Formula & Symmetry & Case & Functional & Remark & Result \\
\hline
SrTiO3 in the cubic Pm-3m structure with 4.17% of the O atoms replaced by H (2.1×10²¹ cm⁻³) & - & neutral dopants in a periodic supercell, undoped r2SCAN lattice parameters, without SOC & DFT (r2SCAN) & not checked against measurements & shift on doping of the lowest level into which the valence band edge splits -0.573 eV; spectral weight of the lowest level into which the valence band edge splits 8 %; shift on doping of the second-lowest level into which the valence band edge splits -0.359 eV; spectral weight of the second-lowest level into which the valence band edge splits 8 %; shift on doping of the third-lowest level into which the valence band edge splits -0.073 eV; spectral weight of the third-lowest level into which the valence band edge splits 38 % \\
interstitial carbon close to the interface of SiO2 with the (1-100) face of 4H-SiC & - & 0.6 Å inward from interface 2 in amorphous SiO2, bonded to 1 O + 1 Si at q = +2 and to 3 Si at q = -2 & HISS & one site in one model; the same calculation in HSE06 missed its lab check & effective correlation energy U (charge +1) 0.99 eV \\
In-Ga-O in the amorphous phase (In:Ga at. ratio 1:5) & - & Ga atom (bonded to 4 O; 2.89 Å from the defect) at interstitial H (charge -1; as a hydroxyl; nearest metals Ga at 2.5 Å, Ga at 2.5 Å, Ga at 2.6 Å, Ga at 2.6 Å and Ga at 2.9 Å) & LAK on r²SCAN geometries & such values missed their lab check; a learned potential made the glass; metals trap two of the electrons, and in HSE06 such forms are almost never as stable as charge +1; includes a lasting rearrangement of the glass & quadrupole coupling C_Q of ⁷¹Ga -28.2 MHz \\
2H-MoSe2:P (P63/mmc, [P] = 6.7×10²⁰ cm⁻³, 2.08% of Se sites) & - & layered bulk, neutral dopants in a periodic supercell, undoped r2SCAN+rVV10 lattice parameters, without SOC & HSE06 on r²SCAN+rVV10 geometries & not checked against measurements & shift on doping of the lowest level into which the valence band edge splits -0.502 eV; spectral weight of the lowest level into which the valence band edge splits 14 %; shift on doping of the second-lowest level into which the valence band edge splits 0.197 eV; spectral weight of the second-lowest level into which the valence band edge splits 85 % \\
regular zinc–oxygen bond near the interface of amorphous Al2O3 on ZnO(11-20) & - & 0.1 Å into the ZnO from interface 1, total charge 0, reaction: Zn-O + H2 → Zn-H + H-O & hybrid DFT (HSE06) & one path at one site in one model; not checked against measurements & reverse barrier 0.41 eV \\
wurtzite GaN & - & manganese-for-gallium substitution neighboring a nitrogen-site vacancy, charge -1, spin 2, about C1 symmetry, nucleus: N with 4 Ga at 1.94 to 1.95 Å, 4.31 Å from the atom with the most spin & hybrid DFT (HSE06) & may be spin-contaminated & net p spin on the atom (in its PAW sphere) -0.018 electrons \\
indium at the (20-21)[1-210] symmetric tilt grain boundary in hcp ruthenium & - & 1 solute atom per 0.72 nm² & DFT-PBEsol & only its sign in r2SCAN was checked against measurements & Rice-Wang change in the work of separation per solute atom (negative if embrittling) (solute at its most stable site on either fracture surface) -1.62 eV \\
TaN & P-6m2, no. 187 & V_N–S complex & RPBE on rescaled r²SCAN geometries & not checked against measurements; the small cell strains the interstitial, raising its energy & log10 of the vacancies per host atom needed to trap half of the S (100 °C) -110.3; log10 of the vacancies per host atom needed to trap half of the S (400 °C) -60.9; log10 of the vacancies per host atom needed to trap half of the S (800 °C) -38.0 \\
tetragonal SnO & - & sodium-for-tin substitution neighboring interstitial hydrogen, net charge 0 e & DFT (r2SCAN) & such values missed their lab check, which had only other elements & initial-state Sn 3d binding-energy shift from the perfect crystal (one atom 2.9 Å from the defect's centre) -0.02 eV; initial-state Sn 3d binding-energy shift from the perfect crystal (one atom 3.2 Å from the defect's centre) 0.09 eV; initial-state Sn 3d binding-energy shift from the perfect crystal (one atom 3.3 Å from the defect's centre) -0.09 eV; initial-state Sn 3d binding-energy shift from the perfect crystal (one atom 3.4 Å from the defect's centre) -0.15 eV; initial-state Sn 3d binding-energy shift from the perfect crystal (one atom 3.7 Å from the defect's centre) 0.13 eV; initial-state Sn 3d binding-energy shift from the perfect crystal (one atom 3.9 Å from the defect's centre) -0.21 eV \\
the reaction Ni(iPr-amd)2* → Ni(iPr-amd)* + iPr-amd* on Ni/Si-terminated NiSi(111) precovered with 0.6 iPr-amd per nm² & - & 1.54 nm² cell, iPr-amd: N,N'-diisopropylacetamidinate & harmonic transition-state theory on RPBE//rev-vdW-DF2 & the surface itself rearranges; the layer rearranges into a higher form than its reference, and a lower one may exist; DFT didn't follow the whole path; may be too fast, as any rise to the separated fragments isn't counted & log10 of the reaction probability per collision from the gas (300 °C, if the layer doesn't block it) -35.8 \\
3C-SiC & F-43m & Ru on Si's site, 3C polytype, charge +1, spin 1/2, about D2d symmetry, nucleus: Ru with 4 C at 1.96 Å, part of the defect and with the most spin & PBEsol on HSE06 geometries & transition-metal guests' couplings missed their lab check; the orbital term is left out, and may be large & isotropic ¹⁰¹Ru hyperfine coupling a 26.0 MHz; axial ¹⁰¹Ru hyperfine coupling b (A∥ = a + 2b) -21.0 MHz \\
HfSiO4 & I41/amd, no. 141 & nitrogen-for-oxygen substitution neighboring an yttrium-for-hafnium substitution, lowest formation energy configuration for each q & hybrid DFT (HSE06) & not checked against measurements & relaxation volume (charge 0) 11.4 Å³ \\
Si4O5N2 layer on the (001) surface of silicon & - & Si dangling bond (backed by three Si, a model of the Pb1 centre) with P in place of the Si (charge 0; 0.9 Å into the Si from the interface; nearest its centre are P at 0.0 Å, Si at 2.2 Å and Si at 2.3 Å) in a stack & PBEsol on HSE06 geometries & atoms' shifts narrowly missed their lab check; one small model of the interface & initial-state Si 2p binding-energy shift caused by the defect (one atom 2.2 Å from the defect's centre) 0.30 eV; initial-state Si 2p binding-energy shift caused by the defect (one atom 2.3 Å from the defect's centre, the lower in value of 2 sorts there) 0.31 eV; initial-state Si 2p binding-energy shift caused by the defect (one atom 2.3 Å from the defect's centre, the higher in value of 2 sorts there) 0.40 eV; initial-state O 1s binding-energy shift caused by the defect (one atom 3.0 Å from the defect's centre) -0.05 eV; initial-state O 1s binding-energy shift caused by the defect (one atom 3.1 Å from the defect's centre) 0.06 eV; initial-state O 1s binding-energy shift caused by the defect (one atom 3.2 Å from the defect's centre) 0.08 eV \\
the fcc Rh(111) / 4 atomic planes of bcc Nb(110) / fcc Rh(111) junction & - & listed from the bottom up, matched at 11:9:11 surface cells, strained by up to 0.4%, each crystal's close-packed rows turned from the last one's by 5° then 5°, the two leads aligned & LAK + Landauer transport & the same calculation in r2SCAN missed its lab check on sharp joins of pure metals; an idealized interface & specific resistance 1.50 fΩ m²; mean electron reflection probability 76.9 %; Landauer conductance per area 0.5143 ×10¹⁵ S/m² \\
baddeleyite-type HfO2 & - & fluorine-for-oxygen substitution neighboring a lutetium-for-hafnium substitution, lowest formation energy configuration for each q & hybrid DFT (HSE06) & the supercell may bias an open shell's anisotropy; not checked against measurements & change in formation energy at a hydrostatic volume change of -1.5% (charge -1, Fermi level at the valence band top) 150 meV; change in formation energy at a hydrostatic volume change of +1.5% (charge -1, Fermi level at the valence band top) -130 meV; change in formation energy at -2% biaxial strain in the (001) plane (charge -1, Fermi level at the valence band top) 268 meV; change in formation energy at +2% biaxial strain in the (001) plane (charge -1, Fermi level at the valence band top) -254 meV; change in formation energy at -1% strain under uniaxial stress along [100] (charge -1, Fermi level at the valence band top) 97 meV; change in formation energy at +1% strain under uniaxial stress along [100] (charge -1, Fermi level at the valence band top) -96 meV \\
rhombohedral BaTiO3 & - & interstitial nickel & r²SCAN with HSE06 band edges & a lower state may be missing; less sure for a partly filled d or f shell; the host's gap is unsure & transition level above valence band (+1/0) 3.76 eV; transition level below conduction band (+1/0) 0.20 eV \\
amorphous SiO2 slab bearing 4.1 OH per square nanometer of surface & - & band of the C-C stretch of CH bonded to two C (mixed with the bend of CH bonded to two C; the 3rd highest in wavenumber of 4 such; one mode per cell) at the reacting site after the step O-H* + SiPh(OMe)3 → O-SiPh(OMe)2* + MeOH, in-plane cell area of 1.5 nm² & r²SCAN+rVV10 & such values missed their lab check in r2SCAN+rVV10; one small patch, and a learned potential made the glass; the product may have lower forms & harmonic wavenumber 1324 cm-1 \\
reaction of the silicon oxynitride model cluster Si(NH2)3-OSiH3 with aqueous H2F3⁻ to break the Si–O bond & - & 3 extra explicit H2O, [etchant] = 1 M, associative pathway & ωB97M-V/SMD//B3LYP-D4 & this method missed its lab check; probably overstates the barrier, as another protonated group would leave first & gas-phase electronic part of the Gibbs energy barrier at 25 °C 24.3 kJ/mol; continuum solvation part of the Gibbs energy barrier at 25 °C 74.9 kJ/mol; zero-point part of the Gibbs energy barrier at 25 °C -13.7 kJ/mol; thermal enthalpy part of the Gibbs energy barrier at 25 °C 0.6 kJ/mol; entropic (-TΔS) part of the Gibbs energy barrier at 25 °C -1.6 kJ/mol \\
amorphous In-Ga-Zn oxide (In:Ga:Zn = 2:1:3) & - & In atom (bonded to 6 O; 2.82 Å from the defect) at interstitial H (charge -1; as a hydroxyl; nearest metals Zn at 2.6 Å, Zn at 2.6 Å, In at 2.6 Å, In at 2.8 Å and In at 2.8 Å) & LAK on r²SCAN geometries & such values missed their lab check, which had only other elements; a learned potential made the glass; it may ionize in a larger cell; metals trap two of the electrons, and in HSE06 such forms are almost never as stable as charge +1; includes a lasting rearrangement of the glass & quadrupole coupling C_Q of ¹¹⁵In 207 MHz \\
SiH3Cl(ads) → SiH3(ads) + Cl(ads) on Si-terminated tetragonal MoSi2(112), (CH3)3CN-precovered at 2.4 nm⁻² & - & in-plane cell area 1.65 nm² & rev-vdW-DF2 & not checked against measurements & reaction energy (each species adsorbed separately) -0.82 eV \\
a-Ga2O3 & - & Ga atom (bonded to 4 O; 3.20 Å from the defect) at an O vacancy holding one H (charge -1; as H on metal; the missing O was bonded to 3 Ga; nearest metals Ga at 1.4 Å, Ga at 1.7 Å, Ga at 2.1 Å, Ga at 3.1 Å and Ga at 3.5 Å) & HSE06 on r²SCAN geometries & such values missed their lab check; a learned potential made the glass; metals trap two of the electrons & quadrupole coupling C_Q of ⁷¹Ga -19.9 MHz \\
perovskite BaZrO3 with 1 La for Ba and 1 N for O in 8 formula units & - & lowest arrangement found, stress-free, space group C2 & r²SCAN+rVV10 & not checked against measurements & mean bond length of Ba 2.920 Å; shortest bond of Ba 2.696 Å; effective coordination number of Ba 10.9; largest displacement of Ba from its ideal site 0.04 Å; mean bond length of La 2.728 Å; shortest bond of La 2.399 Å \\
NH-terminated TiN(111) (1 ML of NH on the sites of the next N layer) & - & surface N atom (bonded to H and 3 Ti, and to Hf of the adsorbate; donating an H bond to I; 0.1 Å above the adsorbate-free surface's top heavy atom; one of 3 alike) beside intact adsorbed HfI4, 1.08 nm⁻² coverage & PBEsol ΔSCF on r²SCAN+rVV10 geometries & its lab check passed, but had no case like this; an idealized termination & core-level N 1s binding energy (from the Fermi level, calibrated to one measured line) 397.01 eV; core-level N 1s binding-energy shift (relative to the substrate's own line) -0.42 eV \\
Nb3B4 & Immm, no. 71 & monocrystalline with (110) top facet, current flow along [1-10], zero surface specularity & r²SCAN + a Boltzmann size-effect model & not checked against measurements; its bulk resistivity comes from a calculation that missed its lab check & square-wire resistivity at 295 K (5 nm wide) 24.4 μΩ cm; square-wire resistivity at 295 K (10 nm wide) 16.7 μΩ cm; square-wire resistivity at 295 K (20 nm wide) 12.8 μΩ cm \\
Co(acac)3 adsorbed on Co/Si-terminated CoSi(100) precovered with 3.8 I per nm² & - & 1.56 nm² cell, acac: acetylacetonate & rev-vdW-DF2 & this method missed its lab check on clean surfaces; the search may have missed a lower arrangement of the layer & adsorption energy (negative if bound) -1.34 eV; change in adsorption energy from the clean surface (positive if weaker) 0.83 eV \\
aqueous Zr–N bond cleavage by HF and H3O⁺ in the Zr(OH)3-NHZr(OH)3 cluster model of an oxidized zirconium nitride surface & - & 3 more waters included explicitly, 1 mol dm⁻³ etchant with its components already associated, metal first takes up the new ligand & PBE0-D3(BJ)/SMD//B3LYP-D4 & this method missed its lab check; the metal has fewer neighbors than in many solids, so may react far more easily than its film; the metal may hold too few waters; ωB97M-V's barriers on metals are below measured ones; forms with a further bridge, which can be much lower, were left out & Gibbs energy barrier at 25 °C (largest rise from the reactants or any minimum reached first) 59.6 kJ/mol; log10 of the Eyring rate per bond in s⁻¹ (25 °C, 1 mol/L of preassociated etchant) 2.3 \\
clean amorphous Al2O3 surface & - & ligand transfer O* + PCl3 → O-PCl2* + Cl*, which hands Cl to a top Al atom (originally bonded to 3 O), surface area of 1.11 nm² per cell & ωB97M-V//r²SCAN+rVV10 & not checked against measurements; one patch of a glass that a learned potential made & adsorption energy before reaction (negative if bound) -0.72 eV; reaction energy (from the separated reactants to the product) -2.36 eV; reaction energy (from the separated reactants to the product, at the best site found) -2.62 eV \\
α-quartz GeO2 & P3121, no. 152 & germanium-site vacancy neighboring interstitial hydrogen, charge 0, spin 1/2, about C1 symmetry, nucleus: O with 2 Ge at 1.74 to 1.75 Å, 2.9 Å from the atom with the most spin & r²SCAN on HSE06 geometries & - & quadrupole coupling eQVzz/h of ¹⁷O -7.23 MHz; net spin on the atom (in its Voronoi cell) 0.019 electrons \\
In-Zn-O in the amorphous phase (In:Zn at. ratio 1:5) & - & O atom (neighbours Zn at 1.98 Å (which has 4 O), Zn at 2.01 Å (4 O), Zn at 2.02 Å (4 O), Zn at 2.14 Å (4 O), Zn at 2.24 Å (4 O); 2.37 Å from the defect) at an O vacancy (charge +2; the missing O was bonded to 4 Zn; nearest metals Zn at 1.7 Å, Zn at 2.4 Å, Zn at 2.7 Å, Zn at 2.9 Å and In at 3.1 Å) & HSE06 on r²SCAN geometries & such values missed their lab check; a learned potential made the glass; includes a lasting rearrangement of the glass & quadrupole coupling C_Q of ¹⁷O 1.71 MHz; field-gradient asymmetry η 0.72 \\
gas-phase ion-pair formation e⁻ + TeMe(OSiMe3) → Te(OSiMe3)⁻ + CH3⁺ + e⁻ & - & - & B2GP-PLYP-D3(BJ)//ωB97X-D3(BJ) & not checked against measurements & thermochemical threshold energy at 0 K 9.99 eV \\
Mo at the Σ3 (111)[1-10] symmetric tilt grain boundary in bcc W & - & substituting for W, 2.87 solute atoms per nm² & PBEsol + Landauer transport & the same calculation in r2SCAN missed its lab check on pure metals' clean boundaries; may not be converged & specific resistance added to the clean boundary's 0 fΩ m²; specific resistance 1.41 fΩ m²; mean electron reflection probability 56.8 %; Landauer conductance per area 0.4019 ×10¹⁵ S/m² \\
the reaction Al(EtCp)(CH3)* → Al(EtCp)* + CH3* on Al/Ru-terminated RuAl(110) & - & - & rev-vdW-DF2 & this method puts whole depositions too far uphill; an adsorbate's ring lies on the surface, and has nearly left its metal & reaction energy (each species adsorbed separately) 0.24 eV \\